SrTlO3 (space group Pm-3m), on the lattice of BaTlO3 | r2SCAN meta-GGA | K0: 93 GPa
CoPd₃Sn₄ intermetallic (space group P-3m1, #164), on the lattice of CoCu3Sn4 | BLYP | DOS near EF (about ±0.2 eV): 0.454 states/eV per atom
UFeGa intermetallic (space group P-62m, #189), +2.4% uniaxial strain along [0001] | DFT (PBEsol) | cell parameter a: 6.371 Å | unit-cell parameter c: 4.010 Å | ρ_calc: 12.85 g/cm³ | nearest-neighbor distance averaged over all atoms: 2.565 Å | min. Fe–1NN distance: 2.493 Å | first-shell Fe bond distance (max.): 2.763 Å [measured: unstrained UFeGa (Fe2P type, P-62m): a = 6.731 Å]
CuFeBr₂I₂ (space group P1, #1) | WC | magnetization M: 0.00 Bohr magnetons per atom
ordered ZnIn₀.₅Al₁.₅O₄ (space group Cm, #8) | LDA+U | calculated minimum vertical band gap: 2.545 eV
TaMo₆Cr intermetallic (space group C2/m, #12), Cmmm order | HSE06 hybrid DFT | calculated energy band gap: 0.00 eV
In2Ga2Sb3As (space group Pm) | DFT (PBEsol) (remark: without LO-TO splitting) | highest Γ-point phonon frequency: 224 cm^-1
CsNa₂PO₄ (space group I-42m, #121), on the lattice of CsNa2VO4 | DFT (PBEsol) | C33: 50.66 GPa | C44: 17.47 GPa | VRH Poisson's ratio: 0.265 | polycrystalline longitudinal sound velocity: 4.196 km/s | S-wave velocity of the polycrystalline material: 2.372 km/s | Debye temperature ΘD from the average sound velocity: 308.1 K
Cu2CaGeSe4 (space group I-42m) | r2SCAN+D3(BJ) (remark: doubtful: it includes the strain energy of another functional's geometry) | enthalpy of formation: -0.71 eV atom⁻¹
W₅Mo₇ intermetallic (space group P2/m, #10), -2% biaxial strain in the (001) plane | PET-OMat-S (machine-learned potential) | V/N: 15.6 Å³ per atom
ordered Ga₀.₂₅Al₀.₇₅P₀.₇₅Sb₀.₂₅ (space group R3m, #160) | r2SCAN meta-GGA | electron band mass: 0.24 m_e
SrSiCl6 (space group Fm-3m), on the lattice of BaSiCl6 | DFT (PBEsol) (remark: doubtful) | hole effective mass (harmonic mean over directions): 2.518 m_e
Sc₂Pt₈P (scandium platinum phosphide) (space group P4/mmm, #123), at 4.5 GPa | N12 | V/N: 15.1 Å³ per atom
MnZnGa₄O₈ (manganese zinc gallium oxide) (space group F-43m, #216) | DFT (PBEsol) | V/N: 10.6 Å³ per atom
Ga₃Al₅N₇Sb (space group P3m1, #156) | AM05 | DOS near EF (about ±0.4 eV): 0.078 states/eV per atom
TaSiGe (space group P3₁12, #151), -1.6% uniaxial strain along [0001] | r2SCAN meta-GGA | calculated energy band gap: 0.00 eV [measured: unstrained TaSiGe (phase not stated): band gap = 0 eV (metallic, no gap)]
Lu₆PtIn₂ intermetallic (space group P-62m, #189) | r2SCAN meta-GGA | enthalpy of formation: -0.62 eV atom⁻¹
ordered Ba₂AlGeAs₀.₅P₀.₅ (space group Pm, #6) | r2SCAN meta-GGA | threshold energy for strong absorption (10 per micrometer): 0.911 eV | optical constant k at λ = 193 nm: 1.752
Ti₂VAu intermetallic (space group P4/mmm, #123) | RPA@r2SCAN | enthalpy of formation: -0.23 eV atom⁻¹
AgF₂ (silver fluoride) (space group Cmce, #64), +0.5% biaxial strain in the (010) plane | HSE06+D3(BJ) | DOS near EF (about ±0.2 eV): 0.388 states/eV per atom | E_strained − E_unstrained: 0.256 meV per atom | average in-plane stress (tensile positive): 0.634 GPa
NaPdSb (sodium palladium antimonide) (space group P6₃/mmc, #194) | DFT (PBEsol) (remark: doubtful) | DOS near EF (about ±0.2 eV): 0.490 states/eV per atom
ordered Sn₀.₂₅Ge₀.₇₅Se₀.₇₅Te₀.₂₅ (space group Amm2, #38) | HSE06 hybrid DFT | calculated minimum vertical band gap: 0.590 eV | median photon energy of the optical transitions: 2.222 eV
ordered ZrSiTe₀.₅Se₀.₂₅S₀.₂₅ (space group Ama2, #40) | TASK | DOS near EF (about ±0.4 eV): 0.152 states/eV per atom
Cr₂SbTe₆ (space group P-31m, #162) | r2SCAN+rVV10 | DOS near EF (about ±0.2 eV): 0.506 states/eV per atom | spin polarisation in the vicinity of the Fermi level: -8.83 % | maximum local spin moment: 3.111 μB